First-principles data

Q: What does HISS give for an As vacancy with added F near the interface of Al2O3 on As-terminated In0.5Ga0.5As(001) (1.1 Å into the In0.5Ga0.5As from interface 1, the upper As-terminated (001) face of In0.5Ga0.5As against Al2O3) (remark: one site in one model; shallow levels aren't counted)?
A: The equilibrium charge state with EF = E_VBM of In0.5Ga0.5As is 2 e and the charge state with the lowest formation energy for EF at the CBM of In0.5Ga0.5As is 0.00 e.